{"formula": "cubic C(110)/cubic Rb2SnCl6(110) interface", "xc": "r2SCAN+rVV10 with HSE06 band edges", "valence band discontinuity ΔEv (positive if higher in C) [eV]": 1.64, "conduction band discontinuity ΔEc (positive if higher in C) [eV]": 3.17}
{"formula": "HfSnO4", "sg": "Cmmm, orthorhombic", "case": "Mn incorporated on the Hf sublattice (Mn_{Hf}), at the chemical potential limit most favorable to the defect", "xc": "r2SCAN with HSE06 band edges", "remark": "further charges may be stable", "defect formation energy with EF halfway between the VBM and CBM [eV]": 0.63}
{"formula": "InGaSiF6", "sg": "P3m1, trigonal", "xc": "r2SCAN meta-GGA", "square root of the c-axis mean-square displacement (MSD) of F at 298 K [Å]": 0.253, "square root of the mean-square displacement (MSD) of F along an axis normal to c at 298 K [Å]": 0.213}
{"formula": "Ti4Ni2O", "sg": "Fd-3m, cubic", "xc": "r2SCANh", "ΔEf [eV atom⁻¹]": -1.16}
{"formula": "Sc2AuZn", "sg": "P4/mmm, tetragonal", "xc": "r2SCAN meta-GGA", "absolute value of eQV_zz/h at the gold nucleus [MHz]": 157, "maximum gold nuclear quadrupole resonance (NQR) frequency [MHz]": 78.5}
{"formula": "BiSnSbO6", "sg": "P-31c, trigonal", "case": "Mn incorporated on the Sn sublattice (Mn_{Sn}), at the chemical potential limit most favorable to the defect", "xc": "r2SCAN with HSE06 band edges", "remark": "further charges may be stable", "E_form at the VBM (q = +1) [eV]": 0.45, "E_form at the VBM (q = 0) [eV]": 0.04}
{"formula": "Rh2IrS6", "sg": "C2/m, monoclinic", "case": "Ir-193 Moessbauer spectrometry", "xc": "r2SCAN meta-GGA", "quadrupolar splitting for Ir [mm/s]": -2.34, "electric field gradient (EFG) Vzz at iridium nuclei [×10²¹ V/m²]": -13.6, "electric field gradient asymmetry η at the iridium nucleus": 0.84}
{"formula": "clinobarylite (BaBe2Si2O7)", "case": "La incorporated on the Ba sublattice (La_{Ba}), at the chemical potential limit most favorable to the defect", "xc": "r2SCAN with HSE06 band edges", "remark": "further charges may be stable", "E_form at the VBM (q = +1) [eV]": -3.73}